formula; space group; method; result
lithium calcium tin fluoride Li₂CaSnF₈; I-4, #82; r²SCAN shifted to the HSE06 gap; "n⊥c (λ = 589 nm) 1.47; refractive index nc at 589 nm 1.48"
thallium indium oxide TlInO₃; R-3, #148; r²SCAN shifted to the HSE06 gap; "n⊥c (λ = 589 nm) 2.66; refractive index nc at 589 nm 2.52"
Fr4HfS4; I-42m; r²SCAN+rVV10 shifted to the HSE06 gap; "n⊥c (λ = 589 nm) 2.04; refractive index nc at 589 nm 2.05"
Hg7InS6Cl5; P-1; r²SCAN+rVV10 shifted to the HSE06 gap; "index of refraction at 40° to the b-axis for a wavelength of 589 nm 2.34; index of refraction at 589 nm for light polarized 54° from the c-axis 2.48; index of refraction at 589 nm for light polarized 51° from the c-axis 2.54"
PbMg₃(CO₃)₄; R32, #155; r²SCAN shifted to the HSE06 gap + SOC; "n⊥c (λ = 589 nm) 1.83; refractive index nc at 589 nm 1.64"
delafossite CuInO2; R-3m; r²SCAN shifted to the HSE06 gap; "n⊥c (λ = 589 nm) 2.21; refractive index nc at 589 nm 2.01"
radium platinum hydride Ra₂PtH₆; Cmce, #64; r²SCAN shifted to the HSE06 gap; "index of refraction for a-polarized light (589 nm) 2.19; refractive index along the b axis at 589 nm 2.49; refractive index nc at 589 nm 2.49"
Cs₂Mg₂Te₂Se; C2/m, #12; r²SCAN+rVV10 shifted to the HSE06 gap; "RI at 589 nm (vibration direction 20° from a) 2.19; index of refraction at 589 nm for light polarized 11° from the c-axis 2.23; refractive index along the b axis at 589 nm 2.25"